Calculated properties

[r2SCAN+D3(BJ)] trigonal HfSSe [#156], at 1.5 GPa: lowest optical phonon frequency at Γ (imaginary shown as negative) = 23.03 1/cm